Calculated properties

Formula & Space group & System & Method & a [angstrom] & b-axis lattice constant [angstrom] & Unit cell dimension c [angstrom] & Mean distance between the dopant and its 6 nearest neighbours [angstrom] & Relative change in mean atomic volume [%] \\
\hline
ScTl2BiS4 & P2/m & Ge substituting for Bi, 1 in 4 & r2SCAN meta-GGA & 6.835 & 3.892 & 7.767 & 2.581 & -2.465 \\